| Compound | Symmetry | Functional | Lowest zone-centre optic mode frequency (negative when imaginary) [cm-1] |
|---|---|---|---|
| Au3In | Pmmn | HSE06 | 46.92 |